compound	system	theory	remark	absolute IR intensity A per cell (E-field perpendicular to the surface) [km/mol]
silicon (100)-(2×1) surface with one OH group and one hydrogen atom per dimer and the groups lined up on one side of the row	band of the Si-O stretch of OH bonded to Hf and Si (one mode per cell) at the reacting site after the step O-H* + HfCl4 → O-HfCl3* + HCl, 1.2 nm² cell	r2SCAN+rVV10	not checked against measurements; this method's intensities are noisy on Si and Ge, and weak ones by twofold or more; the product may have lower forms	38